Calculated properties

The C self-interstitial neighboring the C self-interstitial in 4H-SiC (4H polytype, charge +1, spin 1/2, about Cs symmetry, nucleus: C with 1 C at 1.39 Å and 3 Si at 1.88 to 1.89 Å, 1.39 Å from the atom with the most spin) was studied in DFT-HSE06, where its isotropic ¹³C hyperfine coupling a equals 0.42 MHz, its axial ¹³C hyperfine coupling b (A∥ = a + 2b) equals 11.1 MHz, its net spin on the atom (in its Voronoi cell) equals 0.098 electrons, its net s spin on the atom (in its PAW sphere) equals 0.002 electrons and its net p spin on the atom (in its PAW sphere) equals 0.055 electrons.